DFT results

C [Fd-3m], at 2 GPa
functional: PBE
directionally averaged hole effective mass (harmonic mean): 0.347 m0
experiment: C (diamond, Fd-3m): hole mass 1.1 m_e (single crystal, 1e+16 carriers per cm³, 300 K, type IIb, p-type, optical)

Zn$_{2}$SeTe [R3m], -2% uniaxial strain parallel to [0001]
functional: CHGNet 0.3.0 (machine-learned potential)
elastic strain energy: 1.180 meV/atom
uniaxial normal stress (compression negative): -0.711 GPa